Simulation summary

Compound & Functional & Remark & Result \\
\hline
P4$_{2}$/mnm IrO$_{2}$(110)/Pm$\bar{3}$m BaSnO$_{3}$(100) & r2SCAN+rVV10 & this method failed a lab check: work of separation & work of separation per unit area 2.06 J/m² \\
Fm$\bar{3}$m Ag(100)/P$\bar{3}$m1 La$_{2}$O$_{2}$Se(01$\bar{1}$1) & r2SCAN+rVV10 & this method failed a lab check: work of separation & work of separation per unit area 0.824 J/m² \\
Fm-3m Rh(110) on C2/m AlNbO4(110) & r2SCAN+rVV10 & - & minimum interfacial distance 2.06 Å; interface dipole potential step ΔV -0.113 eV \\
Al$_{0.875}$Ga$_{0.125}$As$_{0.625}$Sb$_{0.375}$/Ga$_{0.125}$Al$_{0.875}$Sb heterojunction on a (001) In$_{0.6875}$Ga$_{0.3125}$As substrate & HSE06 + spin-orbit coupling & - & conduction band offset ΔE$_{c}$ (positive if lower in Al$_{0.875}$Ga$_{0.125}$As$_{0.625}$Sb$_{0.375}$) 0.149 eV; valence band offset ΔE$_{v}$ (positive if lower in Ga0.125Al0.875Sb) -0.433 eV; computed band gap of Al$_{0.875}$Ga$_{0.125}$As$_{0.625}$Sb$_{0.375}$ 1.42 eV; computed band gap of Ga0.125Al0.875Sb 1.14 eV \\
Fm-3m Ir(110) on Fd-3m La2Zr2O7(110) & r2SCAN+rVV10 & this method failed a lab check: work of separation & work of separation per unit area 1.52 J/m² \\
P2$_{1}$/c Ba$_{2}$Bi$_{2}$O$_{5}$(011) contacted by Im$\bar{3}$m K(100) & r2SCAN+rVV10 with HSE06 band edges & this method failed a lab check: a barrier's change between two metals on one substrate & electron injection barrier -0.0493 eV; hole injection barrier 2.78 eV \\
Fm-3m Au(110) on Cmce LaOS(111), fit 2 & r2SCAN+rVV10 & this method failed a lab check: work of separation & work of separation per unit area 1.04 J/m² \\
Fm$\bar{3}$m SrSe(100)/P4$_{2}$/mnm FeF$_{2}$(001) interface & r2SCAN+rVV10 with HSE06 band edges & - & valence band offset ΔE$_{v}$ (positive if lower in FeF$_{2}$) -0.347 eV; conduction band offset ΔE$_{c}$ (positive if lower in FeF$_{2}$) -1.12 eV \\